First-principles data

CoLaPdSi₂ (space group I4̄m2, #119) by r²SCAN+SOC → magneto-crystalline anisotropy energy density K_MCA 0.31 MJ/m³, magnetic anisotropy energy (MAE) 0.17 meV per magnetic atom
trigonal GeO₂ (101̄0) covered by CoAl₂O₄ (111) by r²SCAN+rVV10 → work of separation 1.30 J m-2, shortest nearest-neighbour distance across the interface 1.72 Å, interface dipole potential -0.12 eV
ClErMoO₄ (space group C2/m, #12), Nb substituting for Mo, growth conditions most conducive to defect formation by r²SCAN with HSE06 band edges (remark: further charges may be stable) → formation energy in the -1 charge state with the Fermi level at the valence band maximum 3.55 eV
ordered Hf₀.₂Zr₀.₈Co (space group P4/mmm, #123) by r²SCAN+SOC → magneto-crystalline anisotropy energy density K_MCA -0.11 MJ/m³, magnetic anisotropy energy (MAE) -0.022 meV per magnetic atom
GeNb₂Te₄ (space group P2₁/c, #14), interstitial H by HSE06 → (+/0) level relative to the valence band maximum 0.08 eV, donor ionization energy (+/0) 0.16 eV
PtScZr₂ (space group Immm, #71) by r2SCAN → principal EFG component V_zz at the Pt site 18.4 ×10²¹ V/m², asymmetry parameter of the electric field gradient at Pt 0.11
cubic Sc2O3 (space group Ia-3), interstitial Fe by r²SCAN with HSE06 band edges (remark: further charges may be stable) → (4+/3+) level relative to the valence band maximum 0.76 eV
Pt₂ScZn₄ (space group P4₂/mnm, #136) by r2SCAN → principal EFG component V_zz at the Pt site 31.3 ×10²¹ V/m², asymmetry parameter of the electric field gradient at Pt 0.09
3C-SiC (100)–SiO₂ interface by r²SCAN with hybrid band edges (remark: a learned potential made the glass; this method failed its lab check) → valence band offset E_v(3C-SiC) − E_v(SiO₂) 4.36 eV, E_c(SiO₂) − E_v(3C-SiC) 5.75 eV; vs expt.: the interface of SiO2 with SiC (3C): valence band offset 2.9 eV (SiC's edge is the higher)
orthorhombic ZWP, W vacancy by HSE06 → (2+/+) level relative to the valence band maximum 1.75 eV, (2+/+) level's depth below the conduction band minimum 3.52 eV
Al₃CrS₆ (space group R3, #146) by r²SCAN+SOC → magneto-crystalline anisotropy energy density K_MCA 0.0012 MJ/m³, magnetic anisotropy energy (MAE) 0.0014 meV per magnetic atom
Ca4PdAu (space group C2/c) by r2SCAN → principal EFG component V_zz at the Au site 8.41 ×10²¹ V/m², asymmetry parameter of the electric field gradient at Au 0.18
Cr₅Rh₆Ru (space group Immm, #71) by r2SCAN → energy above the ground-state hull 10 meV atom⁻¹
As₃Nb₄ (space group Cmcm, #63) by r2SCAN → Young's modulus 230 GPa, A^U 0.27
Ge₂O₆Ti (space group C2/c, #15), vanadium substituting for Ti, growth conditions most conducive to defect formation by r²SCAN with HSE06 band edges → formation energy in the 0 charge state with the Fermi level at the valence band maximum 0.59 eV
GaK₆Na₃Sb₄ (space group P6₃/mmc, #194), Ga-on-Na antisite defect by DD-RSH-CAM (remark: further charges may be stable) → (2+/0) level relative to the valence band maximum 0.86 eV, (2+/0) level's depth below the conduction band minimum 0.86 eV
I41md NbP(001) on I4/mmm K2HgO2(001) by r²SCAN+rVV10 → interface dipole potential 1.73 eV
CoCsS₃U (space group Cmcm, #63) by r²SCAN+rVV10 → Co local moment 1.91 μ_B, U local moment -1.96 μ_B
AgCuIn₂S₄ (space group I4̄2m, #121) by GW (G0W0 from r²SCAN) → calculated minimum direct band gap 0.93 eV, calculated band gap in the presence of spin-orbit coupling 0.91 eV, calculated direct gap E_g,dir with spin-orbit coupling included 0.91 eV
AuBaPtSn₂ (space group P4/nmm, #129), Mössbauer signal from 197Au nuclei by r2SCAN → Au quadrupole splitting -0.21 mm/s, principal EFG component V_zz at the Au site -1.93 ×10²¹ V/m², asymmetry parameter of the electric field gradient at Au 0.00
CdZnO2 (space group Pna21), Fe on Zn's site, in the growth that favours it most by r²SCAN with HSE06 band edges (remark: further charges may be stable; Its formation energy is below zero at every Fermi level, so either the crystal takes up this defect in bulk, or a competing phase that would limit it isn't listed) → formation energy (E_F = E_g/2) -1.42 eV
BaLiTe₃U (space group Cmcm, #63) by HSE06 → calculated minimum direct band gap 0.51 eV
C₁₆H₈F₂N₂O₂ (space group P2₁/c, #14) by r²SCAN+rVV10 shifted to the HSE06 gap → n at 589 nm 1.22
Ba₂Bi₂O₂Se₃ (space group C2/m, #12) by r²SCAN shifted to the HSE06 gap+SOC → direct contribution to the absorption coefficient at 589 nm 12 per μm, photovoltaic efficiency limit of a 0.5 μm film from direct optical transitions 31.1 %